Simulation summary

r²SCAN predicts that AgAl<sub>5</sub>S<sub>8</sub> in F-43m has a compression modulus of 92 GPa.